* indium gallium oxide (amorphous, 1 In per 5 Ga), Ga atom (bonded to 4 O; 3.52 Å from the defect) at an O vacancy with two H 3.9 and 4.1 Å away (charge 0; as two H on metals; the missing O was bonded to 3 Ga; the metals nearest to the vacant site are Ga at 2.1 Å, Ga at 2.1 Å, Ga at 2.8 Å, Ga at 2.9 Å and Ga at 2.9 Å): LAK on r2SCAN geometries (remark: such values missed their lab check; a learned potential made the glass; includes a lasting rearrangement of the glass) quadrupole coupling C_Q of ⁷¹Ga 17.9 MHz
* α-AlF3(01-12) at its fivefold site, ligand transfer F* + NbCl5 → Cl* + NbFCl4, which hands Cl to a top Al atom (originally bonded to 5 F), 1.92 nm² cell: ωB97M-V//r2SCAN+rVV10 (remark: r2SCAN+rVV10 missed its lab check on barriers; no saddle was found; the ligand ends on another atom) activation barrier (from the adsorbed state) 1.78 eV
* the gas-phase protolysis TiBr4 + CH3C(O)OH → Ti(CH3C(O)O)Br3 + HBr: ωB97M-V//ωB97X-D3(BJ) (remark: this method missed its lab check on activation energies) activation enthalpy at 298 K (from separated reactants, singlet path) 6.5 kJ/mol
* 4H-SiC, defect pair of a Be-on-Si substitution and the O interstitial ($\mathrm{Be_{Si}}$–$\mathrm{O_{i}}$), lowest formation energy configuration for each q: DFT-HSE06 (remark: not checked against measurements) relaxation volume (charge -2, Fermi level at the valence band top) 7.7 Å³, relaxation volume (charge -2, Fermi level at the conduction band bottom) 7.0 Å³, slope of the formation energy with tensile biaxial strain in the (001) plane (charge -2, Fermi level at the valence band top) -13 meV/%, slope of the formation energy with tensile strain under uniaxial stress along [100] (charge -2, Fermi level at the valence band top, minimum over orientations) -21 meV/%, slope of the formation energy with tensile strain under uniaxial stress along [100] (charge -2, Fermi level at the valence band top, maximum over orientations) 28 meV/%
* Al(hfac)Cl adsorbed on Al/Cu-terminated θ-CuAl2(101), hfac: hexafluoroacetylacetonate: r2SCAN+rVV10//rev-vdW-DF2 (remark: the same calculation in rev-vdW-DF2 missed its lab check) formation energy (against Al(s), HCl(g), H2O(g), CH4(g), HF(g) and H2(g)) 5.62 eV
* HfO$_{2}$:(Sc,V) in the polar Pca2₁ phase, on 3.12% and 3.12% of cation sites respectively, fully relaxed Hf$_{30}$ScVO$_{64}$ supercell, one special quasi-random structure: DFT-r2SCAN (remark: not checked against measurements) mean optical permittivity 4.82
* 2H-WS$_{2}$ (P63/mmc) with a substitutional Hf_W density of 7.7×10²⁰ cm⁻³ (4.17% of the W sublattice), layered bulk, neutral dopants in a periodic supercell, undoped r2SCAN+rVV10 lattice parameters, without SOC: TASK on r2SCAN+rVV10 geometries (remark: not checked against measurements; its carriers just fill a band of the ordered array, and might be free in a random alloy) shift on doping of the lowest level into which the conduction band edge splits -0.033 eV, spectral weight of the lowest level into which the conduction band edge splits 19 %, shift on doping of the second-lowest level into which the conduction band edge splits 0.030 eV, spectral weight of the second-lowest level into which the conduction band edge splits 35 %, shift on doping of the third-lowest level into which the conduction band edge splits 0.090 eV, spectral weight of the third-lowest level into which the conduction band edge splits 39 %
* HfO$_{2}$:Nd (6.25 cat%) in the monoclinic P21/c phase with compensating V_O on 1.56% of sites, in-plane lattice fixed to the polar phase's (001) plane at -2% biaxial strain, most stable orientation of this phase, one Hf$_{30}$Nd$_{2}$O$_{63}$ special quasirandom structure: HSE06 on r2SCAN+rVV10 geometries (remark: not checked against measurements) energy relative to the polar Pca21 film -30.2 meV per formula unit
* inward diffusion of S at the Si-terminated ZrSi2(021) surface, axes c < a < b, 1.6 S atoms/nm², from its most stable site up to 2.58 Å deep to that 2.58 to 5.16 Å deep: RPBE on rescaled rev-vdW-DF2 geometries (remark: not checked against measurements; metastable, as a structure with a displaced host atom lies over 1 eV lower; a lower route may have been missed; the saddle leads to a state with a displaced host atom; not the effective barrier, as the route passes a lower minimum that would trap the atom) energy of the saddle point relative to the starting site (without zero-point energy) 1.82 eV
* ferroelectric orthorhombic HfO$_{2}$, defect pair of a Sc-on-Hf substitution and a Sc-on-Hf substitution (ScHf–ScHf), lowest formation energy configuration for each q: DFT-HSE06 (remark: the pair may not be bound; not checked against measurements) change in formation energy at a hydrostatic volume change of -1.5% (charge -2, Fermi level at the valence band top) 47 meV, change in formation energy at a hydrostatic volume change of +1.5% (charge -2, Fermi level at the valence band top) -44 meV, change in formation energy at -2% biaxial strain in the (001) plane (charge -2, Fermi level at the valence band top) -30 meV, change in formation energy at +2% biaxial strain in the (001) plane (charge -2, Fermi level at the valence band top) -48 meV, change in formation energy at -1% strain under uniaxial stress along [100] (charge -2, Fermi level at the valence band top) -41 meV, change in formation energy at +1% strain under uniaxial stress along [100] (charge -2, Fermi level at the valence band top) 36 meV
* amorphous InGaZnO$_{4}$ with a surface OH density of 6.9 nm⁻², surface O atom (bonded to Ga, and to Si of the adsorbate; 0.4 Å above the adsorbate-free surface's top heavy atom) beside the adsorbed product of the step O-SiCl3* + H2O → O-SiCl2(OH)* + HCl (earlier: SiCl4 binds at O-H and loses Cl as HCl), coverage 0.86 × 10¹⁴ cm⁻²: HSE06 ΔSCF on r2SCAN+rVV10 geometries (remark: its lab check passed, but had no case like this; one small patch, and a learned potential made the glass; the surface is metastable, as it has a lower form; the product may have lower forms) core-level O 1s binding energy (from the vacuum level of the adsorbate-free surface, calibrated to one measured line) 536.31 eV, core-level O 1s binding-energy shift (relative to the substrate's own line) 1.78 eV
* uncovered (10$\bar{1}$0) surface of hexagonal wurtzite-type ZnO, ordered monolayer of the phosphonic acid C12H24F3O3P (R-PO(OH)2 → RPO3H* + H*, R = 12,12,12-trifluorododecyl, H* on a surface anion), grafting density 2.98 molecules/nm², 1 per simulation cell: rev-vdW-DF2 (remark: this kind of calculation missed its lab check; such changes were mostly too negative) change in work function on coating (the step in the vacuum level, with no band bending) 0.09 eV
* AlN (#186), As_N at an (a+c)-type threading mixed dislocation, b = 1/3⟨11-23⟩, line direction [0001], slip plane (1$\bar{1}$00), lowest-energy core found, one defect every 10.0 Å along the line: DFT-r2SCAN (remark: not checked against measurements) transition level above the bulk valence band (+2/+1, at the core) 1.94 eV, transition level above the bulk valence band (+1/0, at the core) 2.10 eV, transition level above the bulk valence band (0/-1, at the core) 2.55 eV, transition level above the bulk valence band (-1/-2, at the core) 2.89 eV, transition level above the bulk valence band (+2/+1, in the bulk) 0.06 eV, transition level above the bulk valence band (+1/0, in the bulk) 0.73 eV
* interstitial O near the interface of SiO2 on Si3N4, 1.5 Å into the amorphous Si3N4 from interface 2, bonded to 3 Si at charge +2, bonded to 2 Si at charge -2: DFT-r2SCAN (remark: one site in one model; a metastable level in HSE06; the defect moves or rebonds away from this site; its depth differs with its charge; the same calculation in HSE06 missed its lab check) transition level above valence band of amorphous Si3N4 (0/-1) 1.32 eV, transition level above valence band of amorphous Si3N4 (-1/-2) 1.23 eV
* a shorted capacitor of polar (Pca21) Hf0.5Zr0.5O2 (001) between Si-ended CoSi2(001) electrodes, 8 cation planes thick, ordered alloy, fluorite-type CoSi2 strained to fit the film, abrupt single-domain model, polarization counted from cubic fluorite, with 1 O removed for each outermost cation at its top interface, at the bottom electrode: PBEsol on r2SCAN+rVV10 geometries (remark: the same calculation in r2SCAN+rVV10 missed its lab check; the electrode is strained by up to 5.1%; electrons in the film probably pin an interface's barrier; includes any change in the interface's bonding) change in the electron barrier on polarization switching (pointing away from the electrode minus toward it) -0.32 eV
* indium gallium oxide (amorphous, 3 In per 1 Ga), O atom (bonded to 4 In; 3.50 Å from the defect) at an O vacancy holding two H (charge +2; as one H on metal and a hydroxyl; the missing O was bonded to 2 In and 2 Ga; nearest metals Ga at 1.8 Å, In at 2.4 Å, Ga at 2.4 Å, In at 2.4 Å and Ga at 3.4 Å): DFT-r2SCAN (remark: such values missed their lab check; a learned potential made the glass) quadrupole coupling C_Q of ¹⁷O 3.60 MHz, field-gradient asymmetry η 0.44
* NiSi (#62), Al_Si–N_Ni pair with N off-center, MnP-type structure, 96-site supercell, pair separation 4.05 Å, ideal site separation 3.48 Å, 1 shared host neighbour(s), N coordinated by 3 Si and 1 Ni: RPBE on rescaled r2SCAN geometries (remark: not checked against measurements; may include binding to the vacancy beside N; the interaction reaches far, so further shells and periodic images may matter) binding energy (positive if they attract) 0.092 eV
* Pca2₁ HfO$_{2}$ with 6.25% Y on cation sites, compensated by vacancies on 1.56% of O sites, in-plane lattice fixed to the polar phase's (111) plane at -1% biaxial strain, most stable orientation of this phase, one Hf$_{30}$Y$_{2}$O$_{63}$ special quasirandom structure: DFT (LDA) (remark: not checked against measurements) energy relative to the polar Pca21 film -0.2 meV per formula unit
* single Zn atom on Se-deficient freestanding monolayer GaSe, one Se atom removed from the top surface: rev-vdW-DF2 on r2SCAN+rVV10 geometries (remark: the same calculation in r2SCAN+rVV10 missed its lab check; may not be converged; a lower state that displaces an atom of the sheet isn't counted) binding energy (at its deepest site, against the free atom, positive if bound) 0.11 eV, energy relative to an adatom on the pristine sheet (at its deepest site) 0.00 eV
* missing oxygen atom in amorphous Ga-Zn oxide with an Ga-to-Zn atomic ratio of 1:5: DD-PBE0 (remark: a learned potential made the glass; not checked against measurements) standard deviation over samples of the long-range migration barrier from the deepest site (charge +2) 0.12 eV
* indium gallium oxide (amorphous, 2 In per 1 Ga), In atom (bonded to 6 O; 3.34 Å from the defect) at an O vacancy (charge 0; the missing O was bonded to 3 In; nearest metals In at 1.6 Å, In at 1.9 Å, In at 2.3 Å, In at 3.3 Å and In at 3.5 Å): DFT-r2SCAN (remark: such values missed their lab check, which had only other elements; a learned potential made the glass) quadrupole coupling C_Q of ¹¹⁵In 220 MHz, field-gradient asymmetry η 0.64
* OH-terminated α-Al$_{2}$O$_{3}$(0001) with 15.3 bridging OH nm⁻², band of the bend of CH bonded to two C (mixed with the bend of CH bonded to two C and Hf; the 7th highest in wavenumber of 7 such; one mode per cell) at the reacting site after the step O-H* + Hf(MeCp)2Me(OMe) → O-Hf(MeCp)2(OMe)* + CH4, simulation cell of 1.4 nm²: r2SCAN+rVV10 (remark: the product may have lower forms) share of the named motion in the band 24 %
* zinc-blende-type Al$_{0.75}$Sc$_{0.25}$N alloyed with Mg and Hf at cation fractions of 8.33% and 8.33%, respectively, fully relaxed Al$_{28}$Sc$_{12}$Hf$_{4}$Mg$_{4}$N$_{48}$ supercell, one special quasi-random structure: r2SCAN+rVV10 (remark: not checked against measurements) lattice constant a 4.564 Å
* amorphous 1:3:2 indium-gallium-zinc oxide, Zn atom (bonded to 4 O; 3.55 Å from the defect) at an O vacancy holding one H (charge +1; as H on metal; the missing O was bonded to 3 Ga; nearest metals Ga at 1.8 Å, Ga at 1.8 Å, Ga at 3.3 Å, Ga at 3.4 Å and Ga at 3.4 Å): DFT-r2SCAN (remark: such values missed their lab check; a learned potential made the glass) quadrupole coupling C_Q of ⁶⁷Zn 13.2 MHz, field-gradient asymmetry η 0.74